Simulation summary

1. thermal ALD of Ru on Ru(10-11) from Ru(CH2CHCHCH2)(PhEt), then O2, doses: 10 Pa for 2 s then 100 Pa for 10 s, with 5 s purges, PhEt: ethylbenzene: a mean-field microkinetic model on RPBE//rev-vdW-DF2 (worse than guessing on published processes) (remark: this model missed its lab check; the precursor already loosens a ligand as it lands; the model has no sink for the precursor's carbon, so any that stays limits growth; no sign that the precursor is stable; saturation is unsure, as dense layers rebuild the surface) ALD window upper limit (scan range 50–400 °C) 400 °C